First-principles data

Interstitial molybdenum (Moᵢ) in GaP was studied in DD-RSH-CAM (remark: a lower state may be missing; less sure for a partly filled d or f shell; a charge may not be stable; this method missed its lab check), where its (3+/2+) triple donor level above the valence band equals 0.02 eV and its (3+/2+) triple donor level below the conduction band equals 2.30 eV.